First-principles data

NbCsS3 [Amm2] / optB88-vdW / electron effective mass: 0.83 m0
WZrK2O6 [Fm-3m] / WC (remark: doubtful) / electron effective mass: 0.45 m0
InY3S6 [R3] / HSE / electron effective mass: 0.83 m0
HgZn3TeSe3 [Pm] / GGA-PBEsol / electron effective mass: 0.05 m0
Y2CdO4 [Cmcm] / vdW-DF-cx / electron effective mass: 0.38 m0
AlSc2GaN4 [Pmmm] / rev-vdW-DF2 / electron effective mass: 0.26 m0
RbKI2BrCl [P1] / HISS / electron effective mass: 0.88 m0
SnGe4SiN8 [R3m] / mBJ / electron effective mass: 0.31 m0